{"compound": "AuNbS3", "space_group": "Cmcm", "system": "neutral Au vacancy, 30-atom cell, from the pure elements", "method": "PET-MAD-S 1.6 (machine-learned potential)", "formation energy E_f [eV]": 0.1}